Simulation summary

Within HSE06, BeCrP2O7 [P21] (temperature: 600) (remark: without scattering by spins) is found to have a lattice thermal conductivity in its best direction at 600 K by the Boltzmann equation in HSE06 of 2.66 W/(m K), a mean lattice thermal conductivity with one isotope of each element at 600 K by the Boltzmann equation in HSE06 of 2.27 W/(m K), a lattice thermal conductivity along a at 600 K by the Boltzmann equation in HSE06 of 2.49 W/(m K), a lattice thermal conductivity along b at 600 K by the Boltzmann equation in HSE06 of 2.26 W/(m K) and a lattice thermal conductivity along c at 600 K by the Boltzmann equation in HSE06 of 2.19 W/(m K).
orthorhombic In₂W₃O₁₂ was studied in r2SCAN, where its formation energy equals -2.2 eV per atom.
NaGaGeSi₂As₂ [R3m] was studied in r2SCAN+rVV10, where its shear modulus equals 33 GPa and its Young's modulus equals 81 GPa.
Ca₄TlPb₃ [Cmmm] was studied in r2SCAN, where its formation energy equals -0.6 eV per atom.
Within r2SCAN with the coupling to phonons, Ti₄ZnB₄ [Immm] is found to have a Sommerfeld coefficient γ in r2SCAN of 8.18 mJ/(mol K²).
Within revTPSS, InO [I4/mmm] is found to have a volume of 18 Å³ per atom.
Within r2SCAN+rVV10, Li₂W₄O₈I₃Br₇ [P1̄] is found to have a theoretical band gap of 0.8 eV.
Within r2SCAN, Ta₂NbC₂N [P6₃/mmc] is found to have a formation energy of -0.9 eV per atom.
LiCu₃S₈ [R3̄] was studied in r2SCAN, from the optical spectrum, where its plasma energy of the free electrons equals 3.70 eV.
Within rev-vdW-DF2, In₂Ga₂Te₃ [R3̄m] is found to have a density of 6.32 g/cm³, an energy above competing phases of 51 meV/atom and a states at Fermi level of 0.49 per eV per atom.
Within r2SCAN+rVV10, K₂AsP [P2₁2₁2₁] is found to have a magnetic moment of 0.0 μB per atom.
CsCu₂NbTe₄ [C2] (temperature: 300, bands: hse06, carriers: electrons, doping: 19) was studied in strained cells' stresses (r2SCAN+rVV10), where its longitudinal modulus, as AMSET was given it equals 36 GPa.
Within r2SCAN, the (100) surface of HfSn2O6 [Pnnm] is found to have a surface energy of 1.4 J/m².
Zn5SeS4 [I-4] was studied in G0W0 with spin-orbit coupling, where its theoretical band gap equals 3.4 eV.
Within r2SCAN, La₂Ti₄O₁₁ [R3̄c] is found to have a shear modulus of 69 GPa and a Young's modulus of 183 GPa.
HgMoAs₂Se₂ [P3m1] was studied in r2SCAN+rVV10, where its formation energy equals -0.3 eV per atom.